Computed values

crystal; space group; system; functional; remark; result
bare Si0.5Ge0.5(100), with buckled dimers (p(2×2)); -; "S atom (in SH; bonded to H, and to Si of the surface) of reacted H2S (split into SH (on Si) and H (on Ge)), coverage 0.82 per nm²"; r2SCAN on r2SCAN+rVV10 geometries; "one random arrangement of the alloy; other products may be lower"; "initial-state Bader charge of S (no core hole) -0.61 e; net Bader charge of the core-ionized sulfur atom, core-hole charge included -0.41 e; screening electrons gained by the adsorbate with the core hole (Bader count, which overstates charge transfer) 0.36"
2H-MoS2; P63/mmc; Cl on S's site, 2H polytype, at the measured lattice, charge +1, atom: S with 3 Mo at 2.40 Å, 3.1 Å from the defect; r²SCAN; -; "ground-state partial charge on sulfur from Bader analysis -0.62 e; change in S Bader charge relative to the perfect crystal 0.00 e"
Ru; P63/mmc, No. 194; Ru-site S at the energy barrier top for 1/3[1-100] shear on (0001); r²SCAN; -; "net atomic charge of S from Bader analysis, site nearest the fault plane -0.59 e; nearest-neighbor distance of S on the site nearest the fault plane 2.386 Å; Bader charge on S in the bulk-like region far from the fault -0.54 e; shortest bond length of S in the bulk-like region away from the fault 2.324 Å; relaxation volume far from the fault 1.6 Å^3"
β-Ga2O3; C2/m; S on O's site next to a vacancy of O, charge +2, on the O site with 4 Ga at 1.87 to 2.07 Å and the O site with 3 Ga at 1.84 to 1.94 Å, atom: S with 4 Ga at 2.23 to 2.85 Å and 4 O at 2.81 to 2.85 Å, part of the defect; r²SCAN; -; ground-state partial charge on sulfur from Bader analysis -0.91 e
clean Rh(111); -; S atom (bonded to H and C, and to 2 Rh of the surface) of intact adsorbed BuSH, coverage 1.01 per nm²; r2SCAN on r2SCAN+rVV10 geometries; at best metastable, as a reacted form is lower; "initial-state Bader charge of S (no core hole) 0.06 e; net Bader charge of the core-ionized sulfur atom, core-hole charge included -0.19 e; screening electrons gained by the adsorbate with the core hole (Bader count, which overstates charge transfer) 0.84"
surface-hydroxylated m-ZrO2(-111) (4.5 OH_br/nm²); -; "S atom (in CH3O3S; bonded to 3 O and C) of the adsorbed product of the step OH* + MeSO3H → O3SMe* + H2O, coverage 0.75 per nm²"; r2SCAN on r2SCAN+rVV10 geometries; the product may have lower forms; "initial-state Bader charge of S (no core hole) 3.21 e; net Bader charge of the core-ionized sulfur atom, core-hole charge included 2.34 e; screening electrons gained by the adsorbate with the core hole (Bader count, which overstates charge transfer) 0.17"
Mo; Im-3m, No. 229; cleavage along a (110) plane doped with S at Mo sites, 3.56 S per nm² or 1 per 4 primitive cells of the plane, neutral cell, cut between atomic planes 2.23 Å apart, with S in the crystal before cleaving; r²SCAN; -; "partial charge on sulfur from Bader analysis -1.00 e; minimum S-Mo distance 2.369 Å; expansion perpendicular to the sheet -0.09 Å"
α-cristobalite SiO2(101) with 4.9 single silanols per nm²; -; S atom (bonded to O and Si of the surface) of adsorbed atomic S, coverage 0.61 per nm²; r2SCAN on r2SCAN+rVV10 geometries; "at best metastable, as a reacted form is lower; a bond of the surface opens"; "initial-state Bader charge of S (no core hole) -0.11 e; net Bader charge of the core-ionized sulfur atom, core-hole charge included 0.19 e; screening electrons gained by the adsorbate with the core hole (Bader count, which overstates charge transfer) 0.70"
ZnO; P63mc, No. 186; S solute atom at an O lattice site near the I2 SF on (0001), charge 0; r²SCAN; -; "net atomic charge of S from Bader analysis, site nearest the fault plane -0.99 e; nearest-neighbor distance of S on the site nearest the fault plane 2.24 Å; Bader charge on S in the bulk-like region far from the fault -1.00 e; shortest bond length of S in the bulk-like region away from the fault 2.24 Å; relaxation volume far from the fault 11.8 Å^3"
2H-WS2; P63/mmc; N on S's site next to a vacancy of S, 2H polytype, at the measured lattice, charge +1, atom: S with 3 W at 2.37 to 2.42 Å, 3.3 Å from the defect; r²SCAN; -; "ground-state partial charge on sulfur from Bader analysis -0.66 e; change in S Bader charge relative to the perfect crystal 0.03 e"
clean (110)-oriented RuAl surface; -; S atom (bonded to 2 Ru and Al of the surface) of reacted H2S (split into S (on Al and Ru) and 2 × H (on Ru)), coverage 1.00 per nm²; r2SCAN on r2SCAN+rVV10 geometries; other products may be lower; "initial-state Bader charge of S (no core hole) -0.74 e; net Bader charge of the core-ionized sulfur atom, core-hole charge included -0.62 e; screening electrons gained by the adsorbate with the core hole (Bader count, which overstates charge transfer) 0.88"
Re; P63/mmc; S on Re's site at the I2 stacking fault on (0001); r²SCAN; -; "net atomic charge of S from Bader analysis, site nearest the fault plane -0.78 e; nearest-neighbor distance of S on the site nearest the fault plane 2.442 Å; Bader charge on S in the bulk-like region far from the fault -0.79 e; shortest bond length of S in the bulk-like region away from the fault 2.419 Å; relaxation volume far from the fault 0.5 Å^3"
AlN; P63mc, No. 186; S_N at the (11-20) prismatic stacking fault, with a shift of 1/2[1-101], charge +1; r²SCAN; -; "net atomic charge of S from Bader analysis, site nearest the fault plane -1.73 e; nearest-neighbor distance of S on the site nearest the fault plane 2.177 Å; Bader charge on S in the bulk-like region far from the fault -1.74 e; shortest bond length of S in the bulk-like region away from the fault 2.209 Å"
hydroxylated (111) surface of bixbyite-type In2O3 with a bridging OH coverage of 3.4 nm⁻²; -; "S atom (in C2H5S; bonded to C, and to In of the surface; accepting 2 H bonds from O) of reacted EtSH (split into C2H5S (on In) and H (on O)), coverage 0.56 per nm²"; r2SCAN on r2SCAN+rVV10 geometries; other products may be lower; "initial-state Bader charge of S (no core hole) -0.55 e; net Bader charge of the core-ionized sulfur atom, core-hole charge included -0.30 e; screening electrons gained by the adsorbate with the core hole (Bader count, which overstates charge transfer) 0.35"
RuSi; Pm-3m, No. 221; S bound to the Ru vacancy, S next to 6 Si and 2 Ru; r²SCAN; -; "partial charge on sulfur from Bader analysis -1.29 e; Bader atomic volume of sulfur 15.5 Å^3"
Cu; Fm-3m; cleavage through a sheet of S on Cu sites in the (111) plane, 4.52 S per nm² or 1 per 4 primitive cells of the plane, neutral cell, cut between atomic planes 2.06 Å apart, with S on the relaxed surface after cleaving; r²SCAN; -; "partial charge on sulfur from Bader analysis -0.74 e; minimum S-Cu distance 2.525 Å; height h_S above the highest host surface atom 0.32 Å"
bare TiN(100); -; S atom (bonded to 2 H, and to Ti of the surface) of intact adsorbed H2S, coverage 0.86 per nm²; r2SCAN on r2SCAN+rVV10 geometries; -; "initial-state Bader charge of S (no core hole) -0.02 e; net Bader charge of the core-ionized sulfur atom, core-hole charge included -0.22 e; screening electrons gained by the adsorbate with the core hole (Bader count, which overstates charge transfer) 0.91"
TiAl; P4/mmm; S migration by the interstitial mechanism, at the highest saddle for diffusion in three dimensions, S next to 3 Al and 3 Ti, host Al displaced off the lattice sites; r²SCAN; run without spin, though r2SCAN would give the crystal moments; "partial charge on sulfur from Bader analysis -1.96 e; Bader atomic volume of sulfur 20.2 Å^3"
W; Im-3m, No. 229; S diffusing interstitially, at the highest saddle for diffusion in three dimensions, S next to 6 W; r²SCAN; -; "partial charge on sulfur from Bader analysis -1.25 e; Bader atomic volume of sulfur 12.9 Å^3"
clean (100) surface of silicon with p(2×2) ordering of buckled dimers; -; S atom (bonded to C, and to Si of the surface) of intact adsorbed COS, coverage 0.85 per nm²; r2SCAN on r2SCAN+rVV10 geometries; partly dissociated, with a bond stretched by over 18%; "initial-state Bader charge of S (no core hole) -0.62 e; net Bader charge of the core-ionized sulfur atom, core-hole charge included -0.38 e; screening electrons gained by the adsorbate with the core hole (Bader count, which overstates charge transfer) 0.47"
GaN; F-43m, No. 216; S_N at the (111) intrinsic stacking fault, charge +1; r²SCAN; -; "net atomic charge of S from Bader analysis, site nearest the fault plane -1.06 e; nearest-neighbor distance of S on the site nearest the fault plane 2.251 Å; Bader charge on S in the bulk-like region far from the fault -1.04 e; shortest bond length of S in the bulk-like region away from the fault 2.249 Å"
O-covered Ir(111) (0.25 ML, fcc sites, 2×2); -; S atom (bonded to C, and to Ir of the surface) of intact adsorbed COS, coverage 0.98 per nm²; r2SCAN on r2SCAN+rVV10 geometries; at best metastable, as a reacted form is lower; "initial-state Bader charge of S (no core hole) 0.01 e; net Bader charge of the core-ionized sulfur atom, core-hole charge included -0.11 e; screening electrons gained by the adsorbate with the core hole (Bader count, which overstates charge transfer) 0.91"
gaseous sulfur hexafluoride (SF6); -; S atom (bonded to 6 F), isolated molecule; r2SCAN on r2SCAN+rVV10 geometries; -; "initial-state Bader charge of S (no core hole) 4.01 e; net Bader charge of the core-ionized sulfur atom, core-hole charge included 3.10 e"
CuAl2; I4/mcm, No. 140; S bound to the Al vacancy, S next to 4 Al and 2 Cu; r²SCAN; -; "partial charge on sulfur from Bader analysis -1.58 e; Bader atomic volume of sulfur 22.6 Å^3"